DFT results

With DFT (LDA), we obtain for orthorhombic nickel germanide (+2.4% uniaxial strain along [100]) an electronic DOS in a window of about ±0.2 eV centered on the Fermi energy of 0.310 states/eV per atom.
With vdW-DF2, we obtain for MgZn₂O₃ (Imm2) (+1.2% uniaxial strain along [001]) a strain energy of 0.360 meV per atom and a uniaxial stress (tension positive) of 0.772 GPa.
Calculations on AgCu₂Sn (F4̄3m) with PET-OMat-S (machine-learned potential) yield an atomic volume of 16.4 Å³ per atom.
With DFT-PBEsol, we obtain for Ta3As5 (Pmmm) (at 4 GPa) an atomic volume of 16.5 Å³ per atom.